low-density amorphous InGaZnO₄ (5.24 g/cm³), Zn atom (bonded to 4 O; 3.89 Å from the defect) at an O vacancy holding one H (charge -1; as H on metal; the missing O was bonded to 1 Ga and 2 Zn; nearest metals Zn at 1.6 Å, Ga at 1.7 Å, Zn at 2.1 Å, Zn at 2.8 Å and Zn at 3.7 Å) by LAK on r2SCAN geometries (remark: such values missed their lab check; a learned potential made the glass; it may ionize in a larger cell; metals trap two of the electrons, and in HSE06 such forms are almost never as stable as charge +1; the sign means little, as η is near 1) → ⁶⁷Zn quadrupole coupling C_Q (eQV_zz/h) 12.1 MHz